Computed values

r²SCAN run on Mn4Cr3V (Pmmm, no. 47) finished: interband part of Im ε(ω) at a photon energy of 3 eV = 15, interband part of Im ε(ω) at a photon energy of 5 eV = 11